First-principles data

## Hf2MoPtSi2 [Pmc21], Sn substituting for Si (site 1 of 2), 1 in 8
mBEEF results
remark: doubtful: it includes the strain energy of another functional's geometry
substitutional energy: 1.17 eV